Simulation summary

At the DFT-PBEsol level, MgHg2ZnSe4 (space group Pmm2) shows a density of 6.310 g/cm^3, a ⟨dNN⟩ of 2.561 Å, a lattice parameter a of 4.205 Å, a length of lattice vector b of 4.217 Å, a unit cell dimension c of 11.97 Å and a mean distance between the selenium site and the 4 closest atoms of 2.585 Å.